Computed values

MgSiO3 (space group C2/m); r²SCAN+D3(BJ); calculated band gap: 5.42 eV [experiment: MgSiO3 (enstatite, Pbca): band gap 8.8 eV (300 K, normal-incidence specular reflectance)]
orthorhombic CoFe(001) slab (space group Cmme), 7.9 Å film; WC; surface energy: 3.11 J/m²
4H-SiC (space group P63mc), B substituting for Si (site 1 of 2), 1 in 16; DFT-r2SCAN; lattice constant a: 3.054 Å; lattice constant c: 10.03 Å; mean distance from the doped site to its 4 nearest neighbours: 1.770 Å; change in volume per atom: -1.912 %
trigonal Cu5ZnS4Te2 (space group P3m1); PBE+D3(BJ); density of states within about 0.4 eV of the Fermi level: 0.416 states/eV per atom
BVCGe (space group R3m); PBE+D3(BJ); density of states within about 0.2 eV of the Fermi level: 0.585 states/eV per atom; mean Fermi velocity: 2.461 10⁵ m/s
ScBS3 (space group I-4m2), Ge substituting for B, 1 in 5; MACE-MPA-0 (machine-learned potential); substitution energy: -0.87 eV
trigonal ordered MoS1.5Se0.5 (space group P3m1), neutral interstitial S (S_i), 24-atom cell, from the pure elements; PET-OMat-S+D3(BJ) (machine-learned potential); defect formation energy: 2.43 eV
Cs (space group P63/mmc), (0001) surface, 13.2 Å film; DFT-PBEsol (remark: doubtful: it includes the strain energy of another functional's geometry); surface energy: 0.07 J/m²
AgAl3 (space group C2/m); DFT-PBEsol; lattice constant a: 18.51 Å; lattice constant b: 2.923 Å; lattice constant c: 4.837 Å; density: 4.826 g/cm³; mean distance to the nearest neighbour: 2.747 Å; β of the conventional cell: 96.69 °
tetragonal ordered Hf0.25Ti0.75 (space group P4/mmm); DFT-PBE; volume: 18.7 Å³ per atom
monoclinic SnMoS4 (space group Cm); DFT (LDA); density of states within about 0.2 eV of the Fermi level: 0.346 states/eV per atom
orthorhombic ordered RuP0.5As0.5(010) slab (space group Pmn2_1), 16.9 Å film; WC (remark: doubtful: it includes the strain energy of another functional's geometry); surface energy: 2.08 J/m²